Simulation summary

1. Mg3HfNi8 [Cm, #8], neutral antisite Ni on the Mg sublattice (next to 3 Hf, 1 Mg and 12 Ni), 36 atoms/cell: DFT (r2SCAN) density of states N(E) averaged over approximately EF ± 0.4 eV 0.906 states/eV per atom